Simulation summary

With TASK on r2SCAN geometries, we obtain for In2O3 (Ia-3) with Hf on 1.56% of the In sites (4.8×10²⁰ cm⁻³) (periodic array of neutral dopants, site beside 6 O, at the undoped r2SCAN lattice, site symmetry 2, no spin-orbit coupling) (remark: not checked against measurements; another form is close in energy, and other methods may prefer it) a Fermi level relative to the conduction band minimum in the rigid-band model of the undoped host with the same number of electrons of 0.758 eV and a N(EF) of the undoped host with rigid bands filled to the same electron concentration of 1.1e+21 per eV per cm³. Calculations on SnO2:Br (P42/mnm, 1.04% of O sites, [Br] = 5.7×10²⁰ cm⁻³) (host at its undoped r2SCAN lattice constants, regularly spaced neutral dopants with local mm2 symmetry, without spin-orbit effects) with TASK on r2SCAN geometries (remark: not checked against measurements; another form is close in energy, and other methods may prefer it) yield a Fermi energy measured from the bottom of the conduction band in the dopant-free host with as many added electrons and a uniform neutralizing background of 0.829 eV.